First-principles data

amorphous form of InGaZnO4, O atom (bonded to 2 In and 1 Ga; 2.70 Å from the defect) at interstitial H (charge +1; as a hydroxyl; nearest metals In at 2.6 Å, Ga at 2.7 Å, Zn at 2.7 Å, Zn at 2.8 Å and Ga at 3.0 Å) | r²SCAN (remark: such values missed their lab check; a learned potential made the glass) | electric quadrupole coupling constant C_Q of the O-17 nucleus 4.92 MHz | electric field gradient asymmetry parameter 0.53